Task: estimate the r2SCAN on r2SCAN+rVV10 geometries result for a surface Mo atom (bonded to 10 Mo, and to Ru of the adsorbate; 0.1 Å above the adsorbate-free surface's top heavy atom; one of 3 alike) beside intact adsorbed Ru(EtCp)2 on bare (110)-oriented molybdenum surface (adsorption density 0.89 nm⁻²) (remark: partly dissociated, with a bond stretched by over 18%).
Answer: ground-state Bader charge of Mo 0.11 e, final-state partial charge on Mo from Bader analysis, including the charge of the core hole -0.35 e and range of initial-state Mo 3d5/2 core-level shifts among like atoms (max − min) 0.08 eV